Crystal & Case & Functional & Hirshfeld charge on La [e] & Stockholder (Hirshfeld) charge on the amido ligand [e] & Hirshfeld charge per ethoxo ligand [e] \\
\hline
gaseous La(NH2)(OEt)2 & name: amidodiethoxolanthanum & ωB97X-D3(BJ) & 1.01 & -0.32 & -0.35 \\